r2SCAN+SOC predicts that TaTi3Si4C8 in R3m (at p = 4 GPa) has a DOS within ~0.4 eV of E_F of 0.162 states/eV per atom. BEEF-vdW predicts that TiO2 in Fd-3m has a bulk modulus B of 88 GPa. When TiO2 (rutile, P42/mnm) is measured, the bulk modulus is 222 GPa (isothermal, K' fixed at 4, high-pressure compression). SOGGA predicts that MnIr2Al4 in R-3m has a heat of formation of -0.66 eV per atom. DFT (r2SCAN) gives CrFe5Al2 in I4/mmm (-2.4% [001] uniaxial strain) (remark: doubtful: it relaxed to a cell whose proportions differ from the given one's by over 8%) a total magnetic moment per atom of 1.51 μ_B/atom. DFT-PBEsol gives Pb2GeSe4 in P21/m (using the Ba2GeSe4 cell parameters) an effective mass of electrons of 0.27 m_0. SevenNet-l3i5 (machine-learned potential) predicts that Dy2CuGa in P4/mmm (-2.25% [001] uniaxial strain) (remark: not the ground state) has an E_strain of 1.754 meV/atom and an applied uniaxial stress (σ > 0 for tension) of -1.162 GPa. DFT (r2SCAN) predicts that Rb2MoWCl12 in R-3m ((0001) in-plane biaxial strain of +3%) has a spin polarization near the Fermi level of 88.69 % and a maximum atom-resolved spin moment of 1.230 μB. DFT (LDA) predicts that FeRhAu in P4/nmm has a total magnetic moment per atom of 0.92 μ_B/atom. v2-sregTM gives TiTaNbMo6 in P312 ((0001) in-plane biaxial strain of +0.75%) a DOS within ~0.2 eV of E_F of 0.740 states/eV per atom. PBEsol+DMFT gives corundum-type V2O3 in R-3c ((11-20) in-plane biaxial strain of -0.5%) a largest screened d-shell local moment in the paramagnetic phase of 1.638 μB, a max. instantaneous d moment of 2.065 μB and an effective mass enhancement of 4.913. DFT (r2SCAN) gives SrPtGa2Pb in I4mm (at p = 10 GPa) a lattice constant a of 4.359 Å, a c-axis length of 11.00 Å, a mass density of 9.997 g/cm³, an average nearest-neighbor distance ⟨d_NN⟩ of 2.653 Å and a Pb-site bond length averaged over the 5 nearest neighbours of 2.768 Å. DFT (r2SCAN) predicts that PdFeCo6 in Cmmm has a lowest ω_opt(Γ) (< 0 if imaginary) of 77.63 1/cm. DFT (r2SCAN) gives Ti4CoAu8Al3 in P4/mmm (at p = 8 GPa) a total magnetic moment per atom of 0.36 μ_B/atom. DFT-PBEsol predicts that LaCr2Si2 in I4/mmm (-0.8% uniaxial strain along [110]) has a lattice constant a of 4.003 Å, a c-axis length of 10.70 Å, a mass density of 5.790 g/cm³, an average nearest-neighbor distance ⟨d_NN⟩ of 2.570 Å, a minimum distance from La to its nearest neighbors of 3.097 Å and a maximum first-shell La–neighbour separation r_max of 3.342 Å. MS0 predicts that Ce2O2Cl5 in Cmmm (-1.5% biaxial strain in the (010) plane) has an atomic volume of 26.4 Å^3/atom. hybrid DFT (HSE06) predicts that Au3BiO6 in Cmmm (using the Cu3BiO6 cell parameters) has a DOS within ~0.2 eV of E_F of 0.244 states/eV per atom. r2SCAN+D3(BJ) predicts that C6H10N2O4 in Ibam (at p = 4.5 GPa) (remark: without LO-TO splitting) has a maximum zone-center phonon frequency (no LO-TO splitting) of 3259 1/cm. DFT-PBEsol gives InAl3SbAs3 in Pmm2 an effective mass of electrons of 0.09 m_0. DFT (r2SCAN) gives Mg2LaSbO6 in R3 an elastic stiffness coefficient c13 of 69.10 GPa, an elastic stiffness coefficient c33 of 195.9 GPa, an elastic stiffness coefficient c44 of 61.32 GPa, a Hill-averaged Poisson ratio of 0.279, a longitudinal acoustic velocity (polycrystalline average) of 6.261 km s⁻¹ and a shear sound speed (polycrystalline) of 3.466 km s⁻¹. DFT-PBEsol gives Cr2Ru3Ga in P4/mmm a bulk modulus B of 246 GPa. HISS predicts that Si4CSn2Ge in P1 (Cm ordered phase, 67% dissimilar pairs) (remark: doubtful: it includes the strain energy of another functional's geometry) has an E − E(Cm order, 100% unlike pairs) of 0.896 meV/atom. DFT-PBEsol predicts that MnFe4Co2Pd in I4/mmm has a heat of formation of 0.12 eV per atom. PET-OMat-S (machine-learned potential) predicts that Ti4CoNi3Ge4 in I-42m has a heat of formation of -0.59 eV per atom. DFT-PBEsol gives MoCo5Pt6 in Immm (at 2 GPa) a DOS within ~0.4 eV of E_F of 1.140 states/eV per atom, a spin polarization near the Fermi level of -52.27 % and a maximum atom-resolved spin moment of 1.838 μB.